DFT results

- aqueous-phase silicon–nitrogen bond hydrolysis assisted by NH₃ in silicon nitride modeled as the Si(NH₂)(OH)₂-N(SiH₃)₂ cluster, 3 further explicit waters, etchant at 1 mol/L, associative path: ωB97M-V/SMD//B3LYP-D4 (remark: this method missed its lab check) Gibbs free energy of the product complex relative to the separated reactants at 25 °C -28.3 kJ/mol
- the aqueous cleavage of the Si-Ge bond of Si(OH)3-Ge(SiH3)3 (a cluster model of SiGe) by F⁻, 3 further explicit waters, etchant at 1 mol/L, associative path: r2SCAN-D4/SMD//B3LYP-D4 (remark: this method missed its lab check) Gibbs free energy of the product complex relative to the separated reactants at 25 °C -57.2 kJ/mol
- Ga-O bond-breaking reaction in wet etching of Ga silicate by aqueous HF (cluster model Ga(OH)₂(H₂O)-OSi(OH)₃), 3 further explicit waters, etchant at 1 mol/L, a path on which the metal first binds the new group: ωB97M-V/SMD//B3LYP-D4 (remark: this method missed its lab check; includes the metal's uptake of water; the metal may hold too few waters; forms with a further bridge, which can be much lower, were left out) Gibbs free energy of the product complex relative to the separated reactants at 25 °C -18.7 kJ/mol
- HF-mediated Si–O bond scission in the SiO₂ model cluster Si(OH)₃-OSi(OH)₂F in water, 3 further explicit waters, etchant at 1 mol/L, associative path: ωB97M-V/SMD//B3LYP-D4 (remark: this method missed its lab check) Gibbs free energy of the product complex relative to the separated reactants at 25 °C 5.7 kJ/mol
- breaking of the germanium–germanium bond in GeH₂(OH)-GeH₃ (a molecular model of germanium) by the OH⁻ anion with the N(CH₃)₄⁺ cation in water, 3 further explicit waters, etchant at 1 mol/L, its parts already together, associative path: ωB97M-V/SMD//B3LYP-D4 (remark: this method missed its lab check) Gibbs free energy of the product complex relative to the separated reactants at 25 °C 6.2 kJ/mol
- splitting of the silicon model compound Si(SiH₃)(OH)₂-SiH₃ at the Si-Si bond by the F⁻ anion in water, 6 further explicit waters, etchant at 1 mol/L, associative path: r2SCAN-D4/SMD//B3LYP-D4 (remark: this method missed its lab check) Gibbs free energy of the product complex relative to the separated reactants at 25 °C -96.5 kJ/mol
- the aqueous cleavage of the Si-Sb bond of SiH2(OH)-SbH2 (a cluster model of antimony-doped silicon) by water (helped by NH3), 3 further explicit waters, etchant at 1 mol/L, associative path: r2SCAN-D4/SMD//B3LYP-D4 (remark: this method missed its lab check) Gibbs free energy of the product complex relative to the separated reactants at 25 °C -51.7 kJ/mol
- OH⁻ attack on a NbO(OH)₂-ONbO(OH)₂ cluster representing Nb₂O₅ with Nb–O bond rupture in aqueous medium, 3 further explicit waters, etchant at 1 mol/L, hydrolysis: ωB97M-V/C-PCM//B3LYP-D4 (remark: this method missed its lab check; includes the metal's uptake of water; the metal may hold too few waters; forms with a further bridge, which can be much lower, were left out) Gibbs free energy of the product complex relative to the separated reactants at 25 °C -93.7 kJ/mol
- the aqueous cleavage of the Si-Ge bond of SiH2(OH)-GeH3 (a cluster model of SiGe) by F⁻ with NH4⁺, 3 further explicit waters, etchant at 1 mol/L, its parts already together, associative path: ωB97M-V/SMD//B3LYP-D4 (remark: this method missed its lab check) Gibbs free energy of the product complex relative to the separated reactants at 25 °C -64.8 kJ/mol
- H₃O⁺-assisted hydrolysis of Si(OSiH₃)F₂–OSiH₃ (a cluster mimicking SiO₂) at the Si–O bond in water, 4 further explicit waters, etchant at 1 mol/L, associative path: LC-ωPBE-D3(BJ)/SMD//B3LYP-D4 (remark: this method missed its lab check; probably too high, as the hydronium must stay beside the bond) Gibbs free energy of the product complex relative to the separated reactants at 25 °C 43.4 kJ/mol
- Br₂-induced oxidation in water of the Zn–S linkage in a Zn(OH)(H₂O)₂–SH cluster representing ZnS, 3 further explicit waters, etchant at 1 mol/L, multistep oxidation: ωB97M-V/C-PCM//B3LYP-D4 (remark: this method missed its lab check; includes the metal's uptake of water; the metal may hold too few waters) Gibbs free energy of the product complex relative to the separated reactants at 25 °C -142.3 kJ/mol
- aqueous cleavage of the Si-Si bond of Si(OH)F-Si on an edge of a ten-atom cage cut from silicon and capped with H, as on a (100) face (a cluster model of silicon) by acid hydrolysis with H3O⁺, 3 further explicit waters, etchant at 1 mol/L, associative path: ωB97M-V/C-PCM//B3LYP-D4 (remark: this method missed its lab check; probably too high, as the hydronium must stay beside the bond) Gibbs free energy of the product complex relative to the separated reactants at 25 °C -45.9 kJ/mol
- In-O bond cleavage of the In(OH)₂(H₂O)-OSn(OH)₃ cluster for an oxide of In, Ga, Zn or Sn such as IGZO or ITO, by HF₂⁻ anion in aqueous solution, 3 further explicit waters, etchant at 1 mol/L, a path on which the metal first binds the new group: ωB97M-V/C-PCM//B3LYP-D4 (remark: this method missed its lab check; includes the metal's uptake of water; the metal may hold too few waters; forms with a further bridge, which can be much lower, were left out) Gibbs free energy of the product complex relative to the separated reactants at 25 °C -136.8 kJ/mol
- the aqueous cleavage of the Si-Ge bond of SiH(GeH3)(OH)-GeH3 (a cluster model of SiGe) by NH2O⁻, 3 further explicit waters, etchant at 1 mol/L, associative path: ωB97M-V/C-PCM//B3LYP-D4 (remark: this method missed its lab check) Gibbs free energy of the product complex relative to the separated reactants at 25 °C -93.5 kJ/mol
- the aqueous cleavage of the W-O bond of WO2(OH)-OWO2OH (a cluster model of WO3) by H2PO4⁻, 3 further explicit waters, etchant at 1 mol/L, a path on which the metal first binds the new group: ωB97M-V/C-PCM//B3LYP-D4 (remark: this method missed its lab check; includes the metal's uptake of water; the metal may hold too few waters; forms with a further bridge, which can be much lower, were left out) Gibbs free energy of the product complex relative to the separated reactants at 25 °C -92.3 kJ/mol
- the aqueous oxidation of the Si-H bond of Si(SiH3)2(OH)-H (a cluster model of silicon) by H2O2 with HCl, 3 further explicit waters, etchant at 1 mol/L, its parts already together, multistep oxidation: PBE0-D3(BJ)/SMD//B3LYP-D4 (remark: this method missed its lab check) Gibbs free energy of the product complex relative to the separated reactants at 25 °C -427.0 kJ/mol
- the aqueous cleavage of the Si-O bond of Si(OH)2F-OSiH3 (a cluster model of SiO2) by HF, 6 further explicit waters, etchant at 1 mol/L, associative path: PBE0-D3(BJ)/SMD//B3LYP-D4 (remark: this method missed its lab check) Gibbs free energy of the product complex relative to the separated reactants at 25 °C 15.2 kJ/mol
- reaction in which OH⁻, accompanied by N(CH₃)₄⁺, splits the Si–N bond of the silicon nitride model fragment Si(NHSiH₃)(NH₂)₂-NHSiH₃ in an aqueous medium, 3 further explicit waters, etchant at 1 mol/L, its parts already together, associative path: LC-ωPBE-D3(BJ)/SMD//B3LYP-D4 (remark: this method missed its lab check) Gibbs free energy of the product complex relative to the separated reactants at 25 °C -26.2 kJ/mol
- OH⁻ attack on a Sc(OH)₂(H₂O)-OSc(OH)₂(H₂O) cluster representing Sc₂O₃ with Sc–O bond rupture in aqueous medium, 3 further explicit waters, etchant at 1 mol/L, hydrolysis: PBE0-D3(BJ)/SMD//B3LYP-D4 (remark: this method missed its lab check; includes the metal's uptake of water; the metal may hold too few waters; forms with a further bridge, which can be much lower, were left out) Gibbs free energy of the product complex relative to the separated reactants at 25 °C -44.1 kJ/mol
- aqueous cleavage of the Si-Ge bond of SiH-Ge at a corner of a ten-atom cage cut from silicon and capped with H, as on a (111) face, with Si elsewhere (a cluster model of SiGe) by F⁻, 3 further explicit waters, etchant at 1 mol/L, associative path: LC-ωPBE-D3(BJ)/SMD//B3LYP-D4 (remark: this method missed its lab check) Gibbs free energy of the product complex relative to the separated reactants at 25 °C 27.3 kJ/mol
- aqueous-phase reaction of HF₂⁻ with Si(OH)₃-SiF₃ (Si cluster model) that breaks the Si-Si bond, 3 further explicit waters, etchant at 1 mol/L, associative path: r2SCAN-D4/SMD//B3LYP-D4 (remark: this method missed its lab check) Gibbs free energy of the product complex relative to the separated reactants at 25 °C -119.6 kJ/mol
- aqueous cleavage of the In-O bond of In(OH)2(H2O)-OSn(OH)3 (a cluster model of an oxide of In, Ga, Zn or Sn, such as IGZO or ITO) by acid hydrolysis with H3O⁺, 3 further explicit waters, etchant at 1 mol/L, hydrolysis: LC-ωPBE-D3(BJ)/SMD//B3LYP-D4 (remark: this method missed its lab check; includes the metal's uptake of water; the metal may hold too few waters; forms with a further bridge, which can be much lower, were left out) Gibbs free energy of the product complex relative to the separated reactants at 25 °C -89.9 kJ/mol
- Br₂-induced oxidation in water of the In–N linkage in an InCl₂(H₂O)–NH₂ cluster representing InN, 3 further explicit waters, etchant at 1 mol/L, multistep oxidation: PBE0-D3(BJ)/SMD//B3LYP-D4 (remark: this method missed its lab check; includes the metal's uptake of water; the metal may hold too few waters) Gibbs free energy of the product complex relative to the separated reactants at 25 °C -32.8 kJ/mol
- reaction in which OH⁻, accompanied by N(CH₃)₄⁺, splits the Si–N bond of the silicon nitride model fragment Si(NH₂)₂(OH)-NH₂ in an aqueous medium, 3 further explicit waters, etchant at 1 mol/L, its parts already together, associative path: LC-ωPBE-D3(BJ)/SMD//B3LYP-D4 (remark: this method missed its lab check) Gibbs free energy of the product complex relative to the separated reactants at 25 °C -44.1 kJ/mol
- reaction in which OH⁻, accompanied by N(CH₃)₄⁺, splits the Si–N bond of the silicon nitride model fragment Si(NH₂)(OH)₂-NH₂ in an aqueous medium, 3 further explicit waters, etchant at 1 mol/L, its parts already together, associative path: ωB97M-V/C-PCM//B3LYP-D4 (remark: this method missed its lab check) Gibbs free energy of the product complex relative to the separated reactants at 25 °C -57.8 kJ/mol
- water attack on the SiN_x model cluster SiF₃-NHSi(OH)₃ in the aqueous phase with rupture of the Si–N bond, 3 further explicit waters, in pure water, associative path: r2SCAN-D4/SMD//B3LYP-D4 (remark: this method missed its lab check) Gibbs free energy of the product complex relative to the separated reactants at 25 °C -62.3 kJ/mol
- HF + H₃O⁺ etching of the Si-O bond of SiF₃-OPO(OH)₂, a cluster model of phosphosilicate glass, in water, 3 further explicit waters, etchant at 1 mol/L, its parts already together, associative path: ωB97M-V/C-PCM//B3LYP-D4 (remark: this method missed its lab check) Gibbs free energy of the product complex relative to the separated reactants at 25 °C -11.0 kJ/mol
- the aqueous cleavage of the In-N bond of InCl2(H2O)-NHIn(OH)2(H2O) (a cluster model of InN) by HF with H3O⁺, 3 further explicit waters, etchant at 1 mol/L, its parts already together, a path on which the metal first binds the new group: PBE0-D3(BJ)/SMD//B3LYP-D4 (remark: this method missed its lab check; a structure keeps a stray imaginary mode; includes the metal's uptake of water; the metal may hold too few waters; forms with a further bridge, which can be much lower, were left out) Gibbs free energy of the product complex relative to the separated reactants at 25 °C -108.1 kJ/mol
- HF-mediated In–P bond scission in the InP model cluster In(OH)₂(H₂O)-PH₂ in water, 1 further explicit water, etchant at 1 mol/L, a path on which the metal first binds the new group: LC-ωPBE-D3(BJ)/SMD//B3LYP-D4 (remark: this method missed its lab check; includes the metal's uptake of water; the metal may hold too few waters) Gibbs free energy of the product complex relative to the separated reactants at 25 °C 4.3 kJ/mol
- aqueous cleavage of the Al-O bond of Al(OH)2(H2O)-OSi(OH)3 (a cluster model of a silicate of Al) by acetic acid, 3 further explicit waters, etchant at 1 mol/L, a path on which the metal first binds the new group: ωB97M-V/SMD//B3LYP-D4 (remark: this method missed its lab check; includes the metal's uptake of water; the metal may hold too few waters; forms with a further bridge, which can be much lower, were left out) Gibbs free energy of the product complex relative to the separated reactants at 25 °C -6.0 kJ/mol
- aqueous Ge–H oxidation of germanium, modeled as a GeH(GeH₃)₂-H cluster, with Br₂ as the oxidant, 3 further explicit waters, etchant at 1 mol/L, one-step oxidation: LC-ωPBE-D3(BJ)/SMD//B3LYP-D4 (remark: this method missed its lab check) Gibbs free energy of the product complex relative to the separated reactants at 25 °C -211.6 kJ/mol
- aqueous cleavage of the Si-Si bond of SiF-Si at a corner of a ten-atom cage cut from silicon and capped with H, as on a (111) face (a cluster model of silicon) by F⁻ with NH4⁺, 3 further explicit waters, etchant at 1 mol/L, its parts already together, associative path: LC-ωPBE-D3(BJ)/SMD//B3LYP-D4 (remark: this method missed its lab check) Gibbs free energy of the product complex relative to the separated reactants at 25 °C -49.0 kJ/mol